Formula & Space group & Theory & Largest lasting moment of a d shell in the paramagnet [μB] & Largest instantaneous moment of a d shell [μB] & Mass enhancement of the quasiparticles \\
\hline
Hf3ZrTi4Mn4Ru4 & P-43m & PBEsol+DMFT & 0.533 & 1.948 & 1.374 \\